Computed values

EAM (force field) gives orthorhombic TiMo<sub>2</sub> intermetallic in Fmmm a volume of 16.2 Å³/atom.
DFT (PBE) predicts that TaTiCo6 in P4/mmm has a volume of 12.0 Å³/atom.